Simulation summary

crystal  case  theory  remark  result
Rh on W's site in amorphous W36Si14N50  mean over sites  PBEsol on r2SCAN geometries  not checked against measurements; a learned potential made the glass; some hops differ from the host atom's; only 2 sites gave a value; sites were chosen for an easy hop of the host's atom  energy gained on bringing a W vacancy from far away to a neighbouring site 0.19 eV
Ag at an W site in a-W4N  averaged over sites  PBEsol on r2SCAN geometries  not checked against measurements; a learned potential made the glass; only 2 sites gave a value; sites were chosen for an easy hop of the host's atom  energy gained on bringing a W vacancy from far away to a neighbouring site 0.41 eV; barrier to jump into a neighbouring W vacancy 0.23 eV; activation energy of the vacancy hop relative to that of W itself (difference in barriers minus vacancy binding) -1.01 eV
Re on W's site in amorphous WN  mean over sites  r2SCAN meta-GGA  not checked against measurements; a learned potential made the glass; some hops don't start from their lowest state; sites were chosen for an easy hop of the host's atom  energy gained on bringing a W vacancy from far away to a neighbouring site -0.03 eV; barrier to jump into a neighbouring W vacancy 1.24 eV; activation energy of the vacancy hop relative to that of W itself (difference in barriers minus vacancy binding) 0.01 eV
Ir at an W site in a-W39Si23N38  averaged over sites  PBEsol on r2SCAN geometries  not checked against measurements; a learned potential made the glass; sites were chosen for an easy hop of the host's atom  energy gained on bringing a W vacancy from far away to a neighbouring site -0.25 eV; barrier to jump into a neighbouring W vacancy 1.36 eV; activation energy of the vacancy hop relative to that of W itself (difference in barriers minus vacancy binding) 0.05 eV
Ir at an W site in a-Ni55W45  averaged over sites  PBEsol on r2SCAN geometries  not checked against measurements; a learned potential made the glass; only 1 site gave a value; sites were chosen for an easy hop of the host's atom  energy gained on bringing a W vacancy from far away to a neighbouring site 0.03 eV; barrier to jump into a neighbouring W vacancy 0.73 eV
Rh at an W site in a-Ta40W35Si25  averaged over sites  RPBE on r2SCAN geometries  not checked against measurements; a learned potential made the glass; only 2 sites gave a value; sites were chosen for an easy hop of the host's atom  energy gained on bringing a W vacancy from far away to a neighbouring site 0.19 eV; barrier to jump into a neighbouring W vacancy 1.10 eV; activation energy of the vacancy hop relative to that of W itself (difference in barriers minus vacancy binding) -0.52 eV
Ru at an W site in a-WSi2  averaged over sites  PBEsol on r2SCAN geometries  not checked against measurements; a learned potential made the glass; sites were chosen for an easy hop of the host's atom  energy gained on bringing a W vacancy from far away to a neighbouring site 0.18 eV; barrier to jump into a neighbouring W vacancy 2.12 eV; activation energy of the vacancy hop relative to that of W itself (difference in barriers minus vacancy binding) -0.49 eV
Zr at an W site in a-W2N  averaged over sites  RPBE on r2SCAN geometries  not checked against measurements; a learned potential made the glass; some hops differ from the host atom's; sites were chosen for an easy hop of the host's atom  energy gained on bringing a W vacancy from far away to a neighbouring site 0.56 eV
Rh at an W site in a-W2N  averaged over sites  RPBE on r2SCAN geometries  not checked against measurements; a learned potential made the glass; sites were chosen for an easy hop of the host's atom  energy gained on bringing a W vacancy from far away to a neighbouring site 0.06 eV; barrier to jump into a neighbouring W vacancy 1.54 eV; activation energy of the vacancy hop relative to that of W itself (difference in barriers minus vacancy binding) -0.11 eV
Cu on W's site in amorphous W2C  mean over sites  r2SCAN meta-GGA  not checked against measurements; a learned potential made the glass; only 2 sites gave a value; sites were chosen for an easy hop of the host's atom  energy gained on bringing a W vacancy from far away to a neighbouring site -0.43 eV; activation energy of the vacancy hop relative to that of W itself (difference in barriers minus vacancy binding) 0.09 eV
Ir at an W site in a-W4N  averaged over sites  PBEsol on r2SCAN geometries  not checked against measurements; a learned potential made the glass; sites were chosen for an easy hop of the host's atom  energy gained on bringing a W vacancy from far away to a neighbouring site 0.08 eV; activation energy of the vacancy hop relative to that of W itself (difference in barriers minus vacancy binding) 0.06 eV
Ti at an W site in a-W2N  averaged over sites  RPBE on r2SCAN geometries  not checked against measurements; a learned potential made the glass; sites were chosen for an easy hop of the host's atom  energy gained on bringing a W vacancy from far away to a neighbouring site 0.05 eV; activation energy of the vacancy hop relative to that of W itself (difference in barriers minus vacancy binding) -0.94 eV
Li at an W site in a-W2N  averaged over sites  PBEsol on r2SCAN geometries  not checked against measurements; a learned potential made the glass; some hops differ from the host atom's; sites were chosen for an easy hop of the host's atom  energy gained on bringing a W vacancy from far away to a neighbouring site 0.03 eV; activation energy of the vacancy hop relative to that of W itself (difference in barriers minus vacancy binding) -1.51 eV
Al on W's site in amorphous W64B20N16  mean over sites  PBEsol on r2SCAN geometries  not checked against measurements; a learned potential made the glass; some hops don't start from their lowest state; sites were chosen for an easy hop of the host's atom  energy gained on bringing a W vacancy from far away to a neighbouring site 0.19 eV
Pt on W's site in amorphous W2N  mean over sites  RPBE on r2SCAN geometries  not checked against measurements; a learned potential made the glass; some hops differ from the host atom's; sites were chosen for an easy hop of the host's atom  energy gained on bringing a W vacancy from far away to a neighbouring site 0.06 eV
Ir at an W site in a-Ta40W35Si25  averaged over sites  PBEsol on r2SCAN geometries  not checked against measurements; a learned potential made the glass; only 2 sites gave a value; sites were chosen for an easy hop of the host's atom  energy gained on bringing a W vacancy from far away to a neighbouring site 0.20 eV; barrier to jump into a neighbouring W vacancy 1.32 eV; activation energy of the vacancy hop relative to that of W itself (difference in barriers minus vacancy binding) -0.37 eV